According to DFT-HSE06, S7 Sn4 Te1 (space group R3m, no. 160) has a theoretical Eg (direct) of 0.667 eV.
According to DFT-HSE06, Ca1 O8 Pd4 (space group R-3m, no. 166) has a near-Fermi-level density of states (DOS, window half-width ≈ 0.4 eV) of 0.540 states/eV per atom.